DFT results

Ti4Co7Ge6 (space group Im-3m) / vdW-DF2 / density of electronic states g(E) within roughly 0.4 eV on either side of the Fermi level 0.806 states/eV per atom
triclinic Al<sub>3</sub>Pd<sub>7</sub> (space group P-1, #2), In substitutional on Al (In<sub>Al</sub>) (10-fold site), 1 of 9 replaced / BEEF-vdW / density of electronic states g(E) within roughly 0.4 eV on either side of the Fermi level 0.311 states/eV per atom
monoclinic HgSe<sub>6</sub>Sn<sub>5</sub> (space group C2/m, #12), neutral vacant Sn site (Va<sub>Sn</sub>) (site 3 of 3), supercell of 36 atoms / r2SCAN+SOC / density of electronic states g(E) within roughly 0.4 eV on either side of the Fermi level 0.297 states/eV per atom
tetragonal LaPt<sub>3</sub>Sn (space group P4mm, #99), neutral vacant Pt site (Va<sub>Pt</sub>) (10-fold site), supercell of 30 atoms / HSE12s / density of electronic states g(E) within roughly 0.4 eV on either side of the Fermi level 0.380 states/eV per atom
tetragonal PV<sub>3</sub> (space group I-4, #82), neutral C interstitial (C<sub>i</sub>), supercell of 32 atoms / HSE06 / density of electronic states g(E) within roughly 0.4 eV on either side of the Fermi level 0.498 states/eV per atom
tetragonal Au<sub>2</sub>RuZr (space group P4/mmm, #123), neutral Au antisite on the Ru site (Au<sub>Ru</sub>), supercell of 32 atoms / r2SCAN (remark: doubtful) / density of electronic states g(E) within roughly 0.4 eV on either side of the Fermi level 0.532 states/eV per atom
rhombohedral Ir<sub>6</sub>Ta<sub>7</sub> (space group R-3m, #166), Zr substitutional on Ta (Zr<sub>Ta</sub>) (15-fold site), 1 of 28 replaced / PBEsol / density of electronic states g(E) within roughly 0.4 eV on either side of the Fermi level 0.822 states/eV per atom
monoclinic Ge<sub>3</sub>NiPd<sub>3</sub>Si (space group Pm, #6) / r2SCAN / density of electronic states g(E) within roughly 0.4 eV on either side of the Fermi level 0.297 states/eV per atom / energy of mixing ΔE<sub>mix</sub> (reference states: Pd<sub>3</sub>NiGe<sub>4</sub> and Pd<sub>3</sub>NiSi<sub>4</sub>, both in space group Pm) 3.309 meV/atom
Mo6IrCu (space group Pm-3), neutral Mo-on-Ir antisite, 32-atom cell / r2SCAN / density of electronic states g(E) within roughly 0.4 eV on either side of the Fermi level 0.905 states/eV per atom
ZrTiGe (space group I4/mmm) / SG4 / density of electronic states g(E) within roughly 0.4 eV on either side of the Fermi level 0.965 states/eV per atom
L12 Rh<sub>3</sub>V, Zr substitutional on vanadium (Zr<sub>V</sub>), 1 of 8 replaced / r2SCAN / density of electronic states g(E) within roughly 0.4 eV on either side of the Fermi level 0.684 states/eV per atom
monoclinic BW (space group C2/c, #15), Cd substitutional on W (Cd<sub>W</sub>), 1 of 14 replaced / rev-vdW-DF2 / density of electronic states g(E) within roughly 0.4 eV on either side of the Fermi level 0.377 states/eV per atom
monoclinic Ag<sub>7</sub>AuCu (space group Cm, #8) / HISS / density of electronic states g(E) within roughly 0.4 eV on either side of the Fermi level 0.211 states/eV per atom / energy of mixing ΔE<sub>mix</sub> (reference states: Ag<sub>7</sub>Cu<sub>2</sub> and Ag<sub>7</sub>Au<sub>2</sub>, both in space group C2/m) -3.948 meV/atom
orthorhombic N<sub>4</sub>TiW<sub>3</sub> (space group Imm2, #44) / HSEsol / density of electronic states g(E) within roughly 0.4 eV on either side of the Fermi level 0.326 states/eV per atom
tetragonal Ir<sub>3</sub>RuSi<sub>4</sub>Y<sub>2</sub> (space group P-4m2, #115), Ge substitutional on Si (Ge<sub>Si</sub>) (site 2 of 3), 1 of 16 replaced / HSE12s / density of electronic states g(E) within roughly 0.4 eV on either side of the Fermi level 0.381 states/eV per atom
D88 Si<sub>3</sub>Ti<sub>5</sub>, C substitutional on Si (C<sub>Si</sub>), 1 of 12 replaced / PBEsol / density of electronic states g(E) within roughly 0.4 eV on either side of the Fermi level 0.704 states/eV per atom
Ni2CuSn (space group Fm-3m) / WC / density of electronic states g(E) within roughly 0.4 eV on either side of the Fermi level 0.592 states/eV per atom
Nb2MoReS8 (space group Imm2), S-site Cl (site 3 of 4), 1 out of 16 / optB88-vdW (remark: doubtful: the average over energy may be far from the value at the Fermi level itself, and can even change the other way) / density of electronic states g(E) within roughly 0.4 eV on either side of the Fermi level 0.455 states/eV per atom
trigonal B<sub>2</sub>Zr (space group P-3m1, #164) / SOGGA / density of electronic states g(E) within roughly 0.4 eV on either side of the Fermi level 0.096 states/eV per atom
trigonal Al<sub>9</sub>CoMoNb (space group P312, #149) / MS0 / density of electronic states g(E) within roughly 0.4 eV on either side of the Fermi level 0.551 states/eV per atom
delta-Cr, substitutional vanadium dopant (14-fold site), 1 of 32 replaced / r2SCAN+rVV10 / density of electronic states g(E) within roughly 0.4 eV on either side of the Fermi level 0.683 states/eV per atom
tetragonal HfNTa<sub>2</sub> (space group P4/nmm, #129) / BEEF-vdW / density of electronic states g(E) within roughly 0.4 eV on either side of the Fermi level 0.686 states/eV per atom
tetragonal Al<sub>4</sub>CuTi (space group I4/mmm, #139), neutral vacant Cu site (Va<sub>Cu</sub>), supercell of 24 atoms / r2SCAN / density of electronic states g(E) within roughly 0.4 eV on either side of the Fermi level 0.759 states/eV per atom
trigonal Pt<sub>2</sub>Si (space group P31m, #157), Ir substitutional on Pt (Ir<sub>Pt</sub>) (11-fold site), 1 of 18 replaced / HSE06 / density of electronic states g(E) within roughly 0.4 eV on either side of the Fermi level 0.191 states/eV per atom
monoclinic S<sub>8</sub>Sn<sub>2</sub>TiZr (space group P2/m, #10), Br substitutional on S (Br<sub>S</sub>) (next to 2 Sn and 1 Ti), 1 of 16 replaced / r2SCAN+D3(BJ) / density of electronic states g(E) within roughly 0.4 eV on either side of the Fermi level 0.152 states/eV per atom
tetragonal La<sub>4</sub>PdRh (space group P4/mcc, #124) / N12 / density of electronic states g(E) within roughly 0.4 eV on either side of the Fermi level 1.323 states/eV per atom
tetragonal Co<sub>8</sub>Pt (space group I4/mmm, #139) / PBEsol / density of electronic states g(E) within roughly 0.4 eV on either side of the Fermi level 1.098 states/eV per atom / spin polarization around the Fermi energy -58.10 % / max. atomic spin moment m<sub>s</sub> 1.731 μB
Al2Mo3W2 (space group R-3m) / r2SCAN+D3(BJ) / density of electronic states g(E) within roughly 0.4 eV on either side of the Fermi level 0.754 states/eV per atom / energy of mixing ΔE<sub>mix</sub> (reference states: Al<sub>2</sub>W<sub>5</sub> and Al<sub>2</sub>Mo<sub>5</sub>, both in space group R-3m) -37.90 meV/atom
NiAs-type AlAs (space group P6<sub>3</sub>/mmc, #194), Cr substitutional on Al (Cr<sub>Al</sub>), 1 of 18 replaced / optB88-vdW+SOC / density of electronic states g(E) within roughly 0.4 eV on either side of the Fermi level 0.220 states/eV per atom / net spin magnetic moment per cell 2.831 μB / max. atomic spin moment m<sub>s</sub> 2.806 μB / largest absolute orbital contribution to an atom's magnetic moment 0.004 μB
CuInCrS4 (space group Imma), neutral Cr interstitial, 28-atom cell / HSE06 / density of electronic states g(E) within roughly 0.4 eV on either side of the Fermi level 0.163 states/eV per atom / spin polarization around the Fermi energy 60.61 % / net spin magnetic moment per cell 14 μB / max. atomic spin moment m<sub>s</sub> 2.902 μB
Y2IrRh (space group P4/mmm) / HSEsol / density of electronic states g(E) within roughly 0.4 eV on either side of the Fermi level 0.317 states/eV per atom
rhombohedral C<sub>3</sub>Ta<sub>5</sub>Ti (space group R3, #146), Nb substitutional on Ta (Nb<sub>Ta</sub>) (site 2 of 3), 1 of 20 replaced / PBEsol / density of electronic states g(E) within roughly 0.4 eV on either side of the Fermi level 0.511 states/eV per atom